Simulation summary

- δ-CaTeO$_3$: r2SCAN+rVV10 bulk modulus 30 GPa
- MgIrO$_4$ (space group P2/c): HSE06 computed minimum direct band gap 1.80 eV, mass per unit volume 7.19 g/cm³, energy relative to competing phases 93 meV/atom
- Zr3SnO8 (space group I-42m): r2SCAN net magnetization 0.00 μ_B/atom
- Pt$_2$Ga$_3$ (space group P-3m1), (11-20) surface: the study of adsorption in the RPA (on RPBE's orbitals and structures) RPA site-preference energy of CO (top minus best other site) -0.50 eV